1. orthorhombic antipolar ZrO2 (space group No. 61, Pbca) containing indium on 6.25% of its cation sites and charge-balancing oxygen vacancies on 1.56% of its O sites, in-plane lattice fixed to the polar phase's (001) plane at -2% biaxial strain, most stable orientation of this phase, one Zr30In2O63 special quasirandom structure: DFT (LDA) (remark: not checked against measurements) short lattice constant of the pseudocubic cell 4.924 Å, second-longest pseudocubic lattice parameter 5.108 Å, maximum pseudocubic lattice parameter 5.222 Å
2. the product complex of the gas-phase protolysis W(CH3O)2F4 + CH3OH → W(CH3O)3F3 + HF, singlet: PW6B95-D3(BJ)//ωB97X-D3(BJ) (remark: not checked against measurements) H_rel (298 K, separated reactants as zero) -26.9 kJ mol⁻¹
3. Cu [Fm-3m], Zn impurity on the (111) surface, (557) vicinal, no reconstruction, ⟨110⟩/{100} steps, terrace width 12.4 Å, Zn terrace adatom (fcc hollow), Zn–Zn separation 7.6 Å along the step direction: DFT-PBEsol z − z(unrelaxed terrace) 1.85 Å, shortest zinc-copper distance 2.41 Å
4. Pb [Fm-3m], (111) cleavage: DFT-r2SCAN (remark: this method missed its lab check; leaves out plastic flow and lattice trapping) mode I critical stress intensity factor from the Griffith criterion, minimized over crack-front directions 0.146 MPa m^0.5, Griffith fracture toughness K_Ic (max. over crack front orientations) 0.151 MPa m^0.5